{"compound": "rhombohedral ZrLi2TeO6", "space_group": "R3", "method": "DFT-r2SCAN", "magnetic moment [μB per atom]": 0.00}
{"compound": "monoclinic AlTlS2(001)", "space_group": "C2/c", "method": "HSE06, with the vacuum from r2SCAN+rVV10", "ionisation energy by HSE06 at the most stable face [eV]": 6.09}
{"compound": "trigonal Sn2ZrS6", "space_group": "P-31m", "method": "DFT-r2SCAN", "electronic permittivity by r2SCAN": 7.44}
{"compound": "rhombohedral HfCa4O6(21-31)", "space_group": "R-3c", "method": "DFT-r2SCAN", "surface energy [J/m²]": 1.04}